Sb3Se3O [P63/m] was studied in r2SCAN, where its density ρ equals 5.522 g/cc, its ⟨dNN⟩ equals 2.411 Å, its cell parameter a equals 8.483 Å, its unit-cell parameter c equals 5.966 Å and its avg. 1NN shell distance (Sb site) equals 2.119 Å.
Within r2SCAN, GeTa2Se4 [C2/m] is found to have a density ρ of 8.255 g/cc, a ⟨dNN⟩ of 2.649 Å, a cell parameter a of 14.76 Å, a cell length b of 3.489 Å, a unit-cell parameter c of 6.283 Å and an interaxial angle β in the conventional cell of 111.1 deg.
Within r2SCAN, AlIr2Cu21 [P2/m] is found to have a density ρ of 10.21 g/cc, a ⟨dNN⟩ of 2.508 Å, a cell parameter a of 4.427 Å, a cell length b of 10.27 Å, a unit-cell parameter c of 6.248 Å and an interaxial angle β in the conventional cell of 90.29 deg.
Within HSE06, PbSiN2 [I-42d] is found to have a density ρ of 8.121 g/cc, a ⟨dNN⟩ of 1.971 Å, a cell parameter a of 5.388 Å, a unit-cell parameter c of 7.417 Å and an average distance from the Pb site to its 4 nearest neighbors of 2.655 Å.
Heusler MnRu2Sb was studied in PBEsol, where its density ρ equals 10.76 g/cc, its ⟨dNN⟩ equals 2.668 Å, its cell parameter a equals 6.161 Å and its average distance from the Ru site to its 12 nearest neighbors equals 2.805 Å. In the lab, it shows a = 6.2 Å (L2_1).
Within r2SCAN, BeCd5S4Te2 [P3m1] is found to have a density ρ of 4.985 g/cc, a ⟨dNN⟩ of 2.505 Å, a cell parameter a of 4.205 Å, a unit-cell parameter c of 20.77 Å and an average distance from the Be site to its 4 nearest neighbors of 2.442 Å.
PdCd [Pm-3m] was studied in r2SCAN, where its density ρ equals 10.71 g/cc, its ⟨dNN⟩ equals 2.804 Å, its cell parameter a equals 3.237 Å and its average distance from the Cd site to its 8 nearest neighbors equals 2.804 Å.
Within r2SCAN, LiSr2AgP2 [Amm2] is found to have a density ρ of 4.274 g/cc, a ⟨dNN⟩ of 2.756 Å, a cell parameter a of 8.213 Å, a cell length b of 8.770 Å and a unit-cell parameter c of 15.19 Å.
Ag2O [P42/mnm] was studied in PBEsol, where its density ρ equals 8.429 g/cc, its ⟨dNN⟩ equals 2.163 Å, its cell parameter a equals 5.545 Å, its unit-cell parameter c equals 2.969 Å and its average distance from the Ag site to its 3 nearest neighbors equals 2.255 Å. As measured, Ag2O (Pn-3m) has a density of 7.14 g/cm³ (298 K).
Within r2SCAN, LaY2Co4In2 [C2/m] is found to have a density ρ of 6.908 g/cc, a ⟨dNN⟩ of 2.571 Å, a cell parameter a of 10.29 Å, a cell length b of 4.256 Å, a unit-cell parameter c of 8.621 Å and an interaxial angle β in the conventional cell of 95.02 deg.
Au2SO3 [P21/c] was studied in r2SCAN, where its density ρ equals 7.947 g/cc, its ⟨dNN⟩ equals 1.697 Å, its cell parameter a equals 5.020 Å, its cell length b equals 9.881 Å, its unit-cell parameter c equals 9.105 Å and its interaxial angle β in the conventional cell equals 118.7 deg.
Nb3Ta2W3 [Immm] was studied in r2SCAN, where its density ρ equals 14.45 g/cc, its ⟨dNN⟩ equals 2.753 Å, its cell parameter a equals 3.246 Å, its cell length b equals 4.647 Å, its unit-cell parameter c equals 18.16 Å and its average distance from the Ta site to its 14 nearest neighbors equals 3.009 Å.